Computed values

We ran HSE06 on ordered PbS₀.₂₅Se₀.₅Te₀.₂₅ (space group P4/mmm, No. 123) ((001) biaxial strain, ε = +0.5%) and found that its computed min. direct gap is 0.602 eV. When TaHfV2N4 (space group Pmm2) is calculated with HSE06, the average DOS within approximately ±0.2 eV of the Fermi level is 0.370 states/eV per atom. When La₂ScAg₃ (space group P4/mmm, No. 123) is calculated with PET-OMat-S (machine-learned potential) (remark: without LO-TO splitting), the highest Γ-point phonon frequency is 158 cm-1. When MgAu₂SnTe₄ (space group I4̄, No. 82) is calculated with SevenNet-l3i5 (machine-learned potential), the ΔHf is -0.30 eV per atom.